Computed values

formula	space group	system	functional	remark	result
AlN (aluminium nitride)	-	O substituting for N, charge 0, spin 1/2, about Cs symmetry, nucleus: Al with 3 N at 1.86 to 1.87 Å and 1 O at 1.87 Å, 3.2 Å from the atom with the most spin	r2SCAN on HSE06 geometries	this charge is never the stable one	²⁷Al nuclear quadrupole coupling constant (NQCC) 11.3 MHz; net spin within the atom's Voronoi cell 0.009 electrons
α-Al2O3	R-3c	Cu on Al's site, charge -1, spin 1/2, about C1 symmetry, nucleus: Al with 6 O at 1.84 to 2.00 Å, 2.77 Å from the atom with the most spin	HSE06	-	²⁷Al nuclear quadrupole coupling constant (NQCC) 1.81 MHz; EFG asymmetry parameter η 0.53; net spin within the atom's Voronoi cell -0.001 electrons